Nd4FeOS6 (space group P6_3mc) / r²SCAN shifted to the HSE06 gap / long-wavelength index of refraction: 2.44 / high-frequency dielectric constant: 5.95 / n at 589 nm: 2.57 / optical anisotropy Δn in the long-wavelength limit: 0.109 / Δn(589 nm): 0.212 / direct absorption onset at α = 1 μm⁻¹: 2.69 eV
CsKGeS3 (space group C2/m) / r²SCAN+rVV10 shifted to the HSE06 gap / long-wavelength index of refraction: 1.96 / high-frequency dielectric constant: 3.84 / n at 589 nm: 2.02 / optical anisotropy Δn in the long-wavelength limit: 0.111 / Δn(589 nm): 0.130 / Abbe no.: 21
ZnSeO3 (space group C2/m) / r²SCAN+rVV10 shifted to the HSE06 gap / long-wavelength index of refraction: 1.89 / high-frequency dielectric constant: 3.58 / n at 589 nm: 1.93 / optical anisotropy Δn in the long-wavelength limit: 0.211 / Δn(589 nm): 0.228 / Abbe no.: 33
Cs3Re4O4(PO4)3 (space group P-43m) / r²SCAN shifted to the HSE06 gap / long-wavelength index of refraction: 1.99 / high-frequency dielectric constant: 3.96 / n at 589 nm: 2.05 / direct absorption onset at α = 1 μm⁻¹: 1.54 eV / calculated excess of the optical onset over the energy gap: 0.10 eV / direct absorption onset at α = 10 μm⁻¹: 3.56 eV
MnVO4·H2O (space group C2/c) / r²SCAN+U shifted to the HSE06 gap / long-wavelength index of refraction: 1.98 / high-frequency dielectric constant: 3.91 / n at 589 nm: 2.05 / optical anisotropy Δn in the long-wavelength limit: 0.201 / Δn(589 nm): 0.219 / Abbe no.: 19
Cs2KAsBr6 (space group Fm-3m) / r²SCAN+rVV10 shifted to the HSE06 gap / long-wavelength index of refraction: 1.95 / high-frequency dielectric constant: 3.80 / n at 589 nm: 2.04 / Abbe no.: 13 / direct absorption onset at α = 1 μm⁻¹: 3.68 eV / calculated excess of the optical onset over the energy gap: 0.00 eV
RbBr2F (space group P4/mmm) / r²SCAN+rVV10 shifted to the HSE06 gap / long-wavelength index of refraction: 1.86 / high-frequency dielectric constant: 3.45 / n at 589 nm: 1.94 / optical anisotropy Δn in the long-wavelength limit: 0.805 / Δn(589 nm): 0.974 / direct absorption onset at α = 1 μm⁻¹: 4.02 eV
CeAc2UO8 (space group P2/m) / r²SCAN shifted to the HSE06 gap / long-wavelength index of refraction: 2.24 / high-frequency dielectric constant: 5.00 / n at 589 nm: 2.33 / optical anisotropy Δn in the long-wavelength limit: 0.212 / Δn(589 nm): 0.226 / Abbe no.: 15
C5HF4N (space group Pnma) / r²SCAN+rVV10 shifted to the HSE06 gap / long-wavelength index of refraction: 1.67 / high-frequency dielectric constant: 2.77 / n at 589 nm: 1.70 / optical anisotropy Δn in the long-wavelength limit: 0.315 / Δn(589 nm): 0.349 / Abbe no.: 26
Ba5Sb3 (space group P6_3/mcm) / r²SCAN+rVV10 shifted to the HSE06 gap / long-wavelength index of refraction: 3.28 / high-frequency dielectric constant: 10.8 / n at 589 nm: 3.79 / optical anisotropy Δn in the long-wavelength limit: 0.037 / Δn(589 nm): 0.385 / direct absorption onset at α = 1 μm⁻¹: 0.74 eV
Li4Y3SbSe8 (space group R-3m) / r²SCAN shifted to the HSE06 gap / long-wavelength index of refraction: 2.71 / high-frequency dielectric constant: 7.37 / n at 589 nm: 3.02 / optical anisotropy Δn in the long-wavelength limit: 0.150 / Δn(589 nm): 0.243 / direct absorption onset at α = 1 μm⁻¹: 2.83 eV
Mg3WO6 (space group R-3) / r²SCAN shifted to the HSE06 gap / long-wavelength index of refraction: 1.98 / high-frequency dielectric constant: 3.91 / n at 589 nm: 2.03 / optical anisotropy Δn in the long-wavelength limit: 0.014 / Δn(589 nm): 0.016 / Abbe no.: 26